DFT-PBEsol run on YSc₄BN₆ (space group P3m1), lattice fixed to that of YGa₄BN₆ finished: me* = 0.53 mₑ
DFT-r2SCAN run on GaZnInO₄ (space group R3m) finished: me* = 0.22 mₑ; vs experiment: GaZnInO4 (amorphous): electron mass = 0.34 m_e
LAK run on phase III KNO₃ (remark: doubtful: it relaxed to a cell whose proportions differ from the given one's by over 8%) finished: me* = 2.87 mₑ
DFT-PBE run on Y3Sc2In3N8 (space group Pm), +3% uniaxial strain along [010], other dimensions held finished: me* = 0.24 mₑ
DFT (LDA) run on ScB7N8 (space group Cm) (remark: doubtful) finished: me* = 3.59 mₑ
PBE+D3 run on Zn₃S₂Se (space group P3m1), pressurized to 6 GPa finished: me* = 0.16 mₑ
MS2 run on Ga₂CS (space group R3m) finished: me* = 0.32 mₑ
DFT-PBEsol run on Sc2InAlO6 (space group P-6m2) finished: me* = 0.55 mₑ